Compound	Case	Theory	Remark	Result
SiHCl3 on p(2×2)-O/Ir(111), 0.25 ML O in fcc hollows	intact molecule, surface coverage 0.98 nm^-2	rev-vdW-DF2	partly dissociated, with a bond stretched by over 18%; at best metastable, as a reacted form is lower in r2SCAN+rVV10	shortest Si_ads–Ir_surf bond distance 2.36 Å
adsorbed SiClF on the Si-terminated (011) facet of IrSi (axes chosen so that b < a < c)	-	rev-vdW-DF2	-	smallest bond length between Si of the adsorbate and Ir of the surface 2.33 Å; F–Si bond length in the adsorbate 1.61 Å; Si–Cl bond length in the adsorbate 2.09 Å